Calculated properties

When the protolytic elimination of HCl from NbCl4I + HI to form NbCl3I2 in the gas phase is calculated with ωB97X-D3(BJ), the new Nb–I bond length in the first product is 2.60 Å, the Nb–I Mayer bond order in the first product (new bond) is 1.27, the Hirshfeld partial charge on the Nb atom of the first product is 0.61 e, the new H–Cl bond length in the second product is 1.28 Å and the Mayer bond index for the H-Cl bond formed in the second product is 0.99.